We ran r2SCAN+rVV10 on YPu2I6 in C2/m and found that its states at the Fermi level per eV per atom of its element (Y 4d) is 1.18, its states at the Fermi level per eV per atom of its element (Pu 6d) is 0.27, its states at the Fermi level per eV per atom of its element (Pu 5f) is 2.07 and its states at the Fermi level per eV per atom of its element (I 5p) is 0.042. When Tl2Pb2OsO6 in C2/m is calculated with DFT-r2SCAN, the states at the Fermi level per eV per atom of its element (Tl 6s) is 0.025, the states at the Fermi level per eV per atom of its element (Tl 6p) is 0.065, the states at the Fermi level per eV per atom of its element (Pb 6s) is 0.049, the states at the Fermi level per eV per atom of its element (Pb 6p) is 0.042, the states at the Fermi level per eV per atom of its element (Os 5d) is 0.71 and the states at the Fermi level per eV per atom of its element (O 2p) is 0.15.